[HSE06 at r2SCAN's lattice] c-silicon, C–N defect pair (C_Si–Nᵢ), q = -1, point group Cs: average distance between the defect N and its 2 neighbouring Si atoms in a supercell of 64 lattice sites sampled at a single k-point = 1.630 Å, average distance between the defect C and its 4 neighbouring Si atoms in a supercell of 64 lattice sites sampled at a single k-point = 1.987 Å
[HSE06 at r2SCAN's lattice] alpha-quartz silicon dioxide (space group P3₂21, no. 154), substitutional N on the O site, q = -1, point group C1: ⟨d(N–Si)⟩ over 2 Si neighbors of the defect N = 1.612 Å